First-principles data

NaAgO2 [C2/m], (100) surface, 11.2 Å film / PBEsol+D3(BJ) / E_vac − E_CBM: 4.90 eV
Al5P4As [R3m], (11-20) surface, 7.8 Å film / revPBE+D3 / E_vac − E_CBM: 4.08 eV
Ga2AlAs2Sb [P3m1], (11-20) surface, 6.2 Å film / DFT (LDA) / E_vac − E_CBM: 5.00 eV
In2SiS(11-20) [R3m], 4.3 Å thick / r2SCAN+rVV10 / E_vac − E_CBM: 3.65 eV